Formula; System; Theory; Remark; Result
anion-substituted WZ AlN ([As] = 2.08% of anions); homogeneous ferroelectric switching via the layered hexagonal (h-BN-like) state, Al48N47As supercell, zero external stress; r²SCAN+rVV10; -; "cell volume per cation at the saddle point 19.82 Å^3; transition-state c/a ratio 1.267; calculated energy gap (at the transition state) 3.5 eV"
La-doped ferroelectric orthorhombic HfO2 (Pca2_1, 12.5% of cation sites) with charge-compensating vacancies on 3.12% of the O sites and the dopants successively filling adjacent cation planes perpendicular to the a axis; Hf28La4O62 simulation cell under stress-free conditions, homogeneous 180° switching with the roles of the ferroelectric and spacer layers reversed; r²SCAN+rVV10; -; "cell volume per cation at the saddle point 35.00 Å^3; calculated energy gap (at the transition state) 4.4 eV"
lutetium-doped ZrO2 in the polar Pca2_1 phase, Lu on 6.25% of cation sites with compensating V_O on 1.56% of O sites; ε = +2% (biaxial), (111) film, Zr30Lu2O63 SQS supercell, uniform P reversal along the tetragonal-mediated path; r²SCAN+rVV10; the tetragonal structure is distorted; "cell volume per cation at the saddle point 34.69 Å^3; calculated energy gap (at the transition state) 4.1 eV"
wz-Al0.67Sc0.33N:Ca,Ti with 8.33% Ca and 8.33% Ti as percentages of all cation sites; stress-free, one Al24Sc16Ti4Ca4N48 SQS, homogeneous ferroelectric reversal along the path through the layered-hexagonal nonpolar reference; r²SCAN+rVV10; -; "cell volume per cation at the saddle point 23.28 Å^3; transition-state c/a ratio 1.275; calculated energy gap (at the transition state) 1.2 eV"
Li-Hf co-doped h-BN-like AlN (12.5% Li, 25% Hf of cation sites), constrained to be planar; zero pressure, one Al30Hf12Li6N48 SQS; r²SCAN+rVV10; -; "cell volume normalised by the number of cation sites 21.94 Å^3; axial ratio 1.241"
Hf0.5Zr0.5O2 (polar orthorhombic, No. 29) doped with Sc on 6.25% of cation sites and Cl on 3.12% of anion sites; stress-free, one Hf15Zr15Sc2O62Cl2 SQS, most favourable unconstrained ferroelectric reversal path identified in a cell of 32 f.u.; r²SCAN+rVV10; -; "cell volume per cation at the saddle point 33.74 Å^3; calculated energy gap (at the transition state) 4.3 eV"
layered hexagonal (held flat) AlN with Zn on 16.7% of the cation sites and Ti on 16.7% of the cation sites; clamped to the wurtzite phase's (0001) plane at -2% biaxial strain, one quasi-random Al32Zn8Ti8N48 cell; r²SCAN+rVV10; -; "cell volume normalised by the number of cation sites 19.33 Å^3; axial ratio 1.498; mean of the two in-plane normal stresses (positive in tension) -42.6 GPa"
polar orthorhombic (Pca21) ZrO2 with Sc on 3.12% of the cation sites and Cl on 1.56% of the anion sites; stress-free, one quasi-random Zr31ScO63Cl cell, lowest unconstrained path found for polarization reversal in 32 formula units; r²SCAN+rVV10; the saddle is unconfirmed; "cell volume per cation at the saddle point 34.36 Å^3; calculated energy gap (at the transition state) 4.4 eV"
polar orthorhombic HfO2 (space group Pca2_1) with 3.12% of the cations replaced by Ca and 6.25% by Ta; zero pressure, one Hf29Ta2CaO64 SQS; r²SCAN+rVV10; -; "cell volume normalised by the number of cation sites 33.11 Å^3; mean polar displacement of the anions from their fluorite sites 0.287 angstrom"
wz-Al0.75Sc0.25N:Ca,Zr with 8.33% Ca and 8.33% Zr as percentages of all cation sites; stress-free, one Al28Sc12Zr4Ca4N48 SQS, homogeneous ferroelectric reversal along the path through the layered-hexagonal nonpolar reference; r²SCAN+rVV10; -; "cell volume per cation at the saddle point 23.19 Å^3; transition-state c/a ratio 1.270; calculated energy gap (at the transition state) 1.7 eV"
Sn-doped layered hexagonal ZnO with charge-compensating cation vacancies (Sn on 2.08%, vacancies on 2.08% of cation sites), layers held flat; zero pressure, one Zn46SnO48 SQS; r²SCAN+rVV10; -; "cell volume normalised by the number of cation sites 22.54 Å^3; axial ratio 1.312"
zb-ZnO:Li,Ga with Li on 16.7% and Ga on 16.7% of cation sites; zero pressure, one Zn32Li8Ga8O48 SQS; r²SCAN+rVV10; -; cell volume normalised by the number of cation sites 22.74 Å^3
zb-GaN:Be,Hf with Be on 12.5% and Hf on 12.5% of cation sites; zero pressure, one Ga36Be6Hf6N48 SQS; r²SCAN+rVV10; -; cell volume normalised by the number of cation sites 22.57 Å^3
antipolar Pbca phase of ZrO2 with 6.25% Sn substitution on the cation sublattice; +2% biaxial strain relative to the polar phase's (001) plane, lowest-energy orientation for this phase, one Zr30Sn2O64 SQS cell; r²SCAN+rVV10; -; "cell volume normalised by the number of cation sites 34.32 Å^3; mean of the two in-plane normal stresses (positive in tension) 7.7 GPa"
wz-ZnO with a cation-site Co concentration of 8.33%; stress-free, one Zn44Co4O48 SQS, most favourable unconstrained ferroelectric reversal path identified in a cell of 48 f.u.; r²SCAN+rVV10; -; "cell volume per cation at the saddle point 23.89 Å^3; transition-state c/a ratio 1.601"
o-ZrO2 (Pca2₁, polar) with 3.12% of O sites vacant and uncompensated; clamping: polar-phase (001) plane at +2% biaxial strain, orientation: lowest in energy for this phase, cell: Zr32O62; r²SCAN+rVV10; -; "cell volume normalised by the number of cation sites 34.64 Å^3; mean of the two in-plane normal stresses (positive in tension) 6.7 GPa"
wz-GaN:Be,Sn with 12.5% Be and 12.5% Sn as percentages of all cation sites; stress-free, one Ga36Be6Sn6N48 SQS, most favourable unconstrained ferroelectric reversal path identified in a cell of 48 f.u.; r²SCAN+rVV10; -; "cell volume per cation at the saddle point 23.13 Å^3; transition-state c/a ratio 1.645; calculated energy gap (at the transition state) 1.4 eV"
layered hexagonal (held flat) GaN with Mg on 8.33% of the cation sites and Ti on 8.33% of the cation sites; clamped to the wurtzite phase's (0001) plane at +2% biaxial strain, one quasi-random Ga40Mg4Ti4N48 cell; r²SCAN+rVV10; -; "cell volume normalised by the number of cation sites 21.96 Å^3; axial ratio 1.453; mean of the two in-plane normal stresses (positive in tension) -9.4 GPa"
Ca-Hf co-doped h-BN-like AlN (16.7% Ca, 16.7% Hf of cation sites), constrained to be planar; in-plane cell vectors of the wurtzite phase's (0001) plane scaled by +2% biaxial strain, one special quasi-random Al32Ca8Hf8N48 cell; r²SCAN+rVV10; -; "cell volume normalised by the number of cation sites 22.24 Å^3; axial ratio 1.349; mean of the two in-plane normal stresses (positive in tension) -13.1 GPa"
zb-AlN:In,La with In on 16.7% and La on 16.7% of cation sites; zero pressure, one Al32In8La8N48 SQS; r²SCAN+rVV10; -; cell volume normalised by the number of cation sites 25.20 Å^3
HfO2 + 6.25 at.% Er (cation basis), orthorhombic Pbca, antipolar, with 1.56% of O sites empty to balance the dopant charge; +2% biaxial strain relative to the polar phase's (001) plane, lowest-energy orientation for this phase, one Hf30Er2O63 SQS cell; r²SCAN+rVV10; -; "cell volume normalised by the number of cation sites 33.95 Å^3; mean of the two in-plane normal stresses (positive in tension) 7.1 GPa"
polar orthorhombic HfO2 (space group Pca2_1) with 3.12% of the cations replaced by Sc and 3.12% by V; σ = 0, one Hf30ScVO64 SQS supercell, coherent polarization reversal with polar/spacer layer exchange; r²SCAN+rVV10; another path to the same state is lower; "cell volume per cation at the saddle point 35.03 Å^3; calculated energy gap (at the transition state) 2.5 eV"
Hf0.5Zr0.5O2 (polar orthorhombic, No. 29) doped with Al on 6.25% of cation sites and H on 3.12% of anion sites; zero pressure, one Hf15Zr15Al2O62H2 SQS; r²SCAN+rVV10; -; "cell volume normalised by the number of cation sites 33.15 Å^3; mean polar displacement of the anions from their fluorite sites 0.244 angstrom"
antipolar orthorhombic (Pbca) HfO2 with Al on 6.25% of the cation sites and Nb on 6.25% of the cation sites; clamped to the polar phase's (001) plane at -2% biaxial strain, in its own lowest orientation, one quasi-random Hf28Al2Nb2O64 cell; r²SCAN+rVV10; -; "cell volume normalised by the number of cation sites 32.48 Å^3; mean of the two in-plane normal stresses (positive in tension) 1.3 GPa"